With r²SCAN + transition-state theory with r²SCAN vibrations, we obtain for the Pd adatom on Si-terminated MnP-type PdSi(100) (ideal cut) (remark: this method missed its lab check on pure metals' adatoms; its lowest form is Pd on Si's site plus Si adatom; a lower form of the defect may exist; may not be converged with the cell's size; another, rearranged cut of this plane is lower; this ideal face wouldn't be stable in equilibrium) a log10 D_defect (cm²/s) at 300 °C, ∥ [010] of -7.2, a decimal logarithm of the thickness-weighted surface mass diffusivity δD in cm³/s at 100 °C, [010] direction, in the stoichiometric crystal of -23.1, a decimal logarithm of the thickness-weighted surface mass diffusivity δD in cm³/s at 300 °C, [010] direction, in the stoichiometric crystal of -19.4 and a decimal logarithm of the thickness-weighted surface mass diffusivity δD in cm³/s at 400 °C, [010] direction, in the stoichiometric crystal of -18.3.